First-principles data

crystal; space group; case; method; result
Sn3P4(11-20) surface; R-3m, rhombohedral; 8.2 Å slab; r2SCAN; ionization potential 4.80 eV
H6AsNO4; I-42d, tetragonal; -; LDA; "computed maximum bandgap in the neighbourhood of the Fermi energy 4.357 eV; computed HOMO-LUMO gap 4.357 eV"